First-principles data

Fe₂NiTe₂ (Ibam, No. 72) | PBEsol+DMFT | max. long-lived d moment (PM state) 2.387 μ_B | maximum short-time (τ = 0) d-shell moment 2.654 μ_B
ordered Hg₀.₅Zn₀.₅Se (Pmn2₁, No. 31), neutral interstitial Se (Seᵢ), 32-atom supercell, elemental reference states | GGA-PBEsol | formation energy E_f 1.54 eV
ScAsS3 (P21/m) | r2SCAN+D3(BJ) | crystal density 3.366 g/cm3 | mean NN distance 2.415 Å | lattice parameter a 6.477 Å | lattice constant b 3.610 Å | unit cell dimension c 9.119 Å | lattice angle β of the conventional cell 90.16 °
Ta7Ni6 (R-3m), W substituting for Ta (15-fold site), 1 in 28 | r2SCAN meta-GGA | density of electronic states g(E) within roughly 0.4 eV on either side of the Fermi level 0.880 states/eV per atom